First-principles data

GaCoSc₂ (110) in No. 225, 4.5 Å film by GGA-PBEsol (remark: not the ground state) => workfunction 3.3 eV
YCaSe₂F (100) in No. 129, 7.9 Å film by BEEF-vdW => E_vac − E_CBM 4.0 eV
Pd₉VTa₂ in No. 123, neutral antisite Pd on the Ta sublattice, 24-atom cell, from the pure elements by r2SCAN meta-GGA (remark: not the ground state; doubtful: it includes the strain energy of another functional's geometry) => energy of formation 0.2 eV
Ag₂MgGeSe₄ in No. 82 by r2SCAN meta-GGA => conduction-band effective mass 0.14 m₀
InGa₅Sb₃BiAs₂ in No. 6 by PET-MAD-S 1.6 (machine-learned potential) => shear modulus (VRH average) 29.42 GPa, Hill Young's modulus E_H 73.57 GPa, maximum zone-centre phonon frequency ω_max of the modelled cell 248.9 cm-1, ΔH_mix relative to InGa₅Sb₃As₃ (Pmm2) and InGa₅Sb₃Bi₃ (Pmm2) 8.208 meV atom⁻¹, ν_VRH 0.250, v_L (polycrystal) 3.892 km s⁻¹
SnPdSe₄ in No. 12, free-standing 2D crystal, 4 layers by SCAN+rVV10 => cleavage energy 0.4 J m⁻²
Hf₂SiGe in No. 123 by RPA@r²SCAN => ΔH_mix relative to HfSi (Fm3̄m) and HfGe (Fm3̄m) -13.99 meV atom⁻¹
In₂IrO₆ (001) in No. 58, 13.1 Å film by r2SCAN meta-GGA => specific surface energy 1.5 J m⁻²
Sc₇YN₈ in No. 123, substitutional C impurity at the N site (site 3 of 5), 6.25% C by r2SCAN meta-GGA => a 3.229 angstrom, lattice parameter c 18.32 angstrom, doped-site bond distance d_avg, averaged over the 6 nearest neighbours 2.322 angstrom, relative variation of the volume per atom 0.814 %
NiCoLaAs₂ in No. 67, substitutional Ga impurity at the As site (4-fold site), 1 in 12 by DFT-LDA (remark: doubtful: it includes the strain energy of another functional's geometry) => ΔE_sub 0.8 eV
Cd₂BeSeTe₂ in No. 44 by HSEsol => calculated smallest direct gap 1.601 eV
MnAgO₄ in No. 14 by HSE06 hybrid DFT => calculated band-gap energy 2.1 eV
MnBiS2Br in C2/m, (100) surface, 18.7 Å film by DFT-LDA (remark: not the ground state) => ionization potential 4.1 eV
Ni₅Si (001) in No. 59, 9.8 Å film by r²SCAN+rVV10 => net spin moment 0.3 Bohr magnetons per atom
cryolite-type ScNa₃F₆ (001), 12.2 Å film by HISS => E_vac − E_CBM 0.7 eV
CuCaBaO₃ (100) in No. 12, 12.4 Å film by HSE06 hybrid DFT (remark: doubtful: it includes the strain energy of another functional's geometry) => specific surface energy 0.5 J m⁻²
Mg₅STe₄ in No. 119 by optB86b-vdW => conduction-band effective mass 0.21 m₀
Bi₄Ti in No. 124 by HSE06 hybrid DFT (remark: doubtful: it includes the strain energy of another functional's geometry) => E_f -0.1 eV/atom
TiZrMg₂ (110) in No. 99, 8.4 Å film by r2SCAN meta-GGA => average nearest-neighbor distance 2.908 angstrom, slab thickness between the outermost nuclei 6.525 angstrom, smallest interatomic separation 2.774 angstrom
Ag2GeS2Te in Imm2, (010) surface, 17.8 Å film by GGA-PBEsol => specific surface energy 0.3 J m⁻²
TaHfVC₃ (100) in No. 107, 9.4 Å film by mBEEF => workfunction 3.9 eV
PtY₂Si₃ in No. 191, substitutional Zn impurity at the Si site, 1 in 12 by vdW-DF3-opt2 (remark: doubtful: it includes the strain energy of another functional's geometry) => ΔE_sub 0.7 eV
CoPtO₂ delafossite, substitutional Au impurity at the Co site, 1 in 7 by HSE06 hybrid DFT => ΔE_sub 6.9 eV
Ga₃In₂P₃S₃ in No. 6, neutral S self-interstitial, 33-atom cell, from the pure elements by GGA-PBEsol => energy of formation 0.5 eV
Y4CNO2 in I4/mmm by MS0 => density of states within about 0.4 eV of the Fermi energy 0.191 states/eV per atom
Ga3AlP2Sb2 in Pmm2, neutral Sb vacancy (next to 4 Ga), 32-atom cell by HSE06 hybrid DFT => calculated occupied-unoccupied gap 0.000 eV
Bi₂Sr₂O₂Te₃ (010) in No. 12, 8.5 Å film by HSE06 hybrid DFT (remark: doubtful: it includes the strain energy of another functional's geometry) => specific surface energy 0.4 J m⁻²
Al₃Cu₈Ru in No. 156 by r²SCAN+SOC => density of states within about 0.4 eV of the Fermi energy 0.364 states/eV per atom
AlPd₅Hf in No. 123, substitutional Ti impurity at the Hf site, 25% Ti by r2SCAN meta-GGA => density of states within about 0.4 eV of the Fermi energy 0.196 states/eV per atom
InS in R-3m, sheet, 1 layer by rVV10 => conduction-band effective mass 0.23 m₀
ZnMnSc₆N₂ in No. 155 by MACE-MPA-0 (machine-learned potential) => mean atomic volume 17 Å^3/atom
AlPd in No. 198 by HSE06 hybrid DFT (remark: doubtful) => density of states within about 0.2 eV of the Fermi energy 0.209 states/eV per atom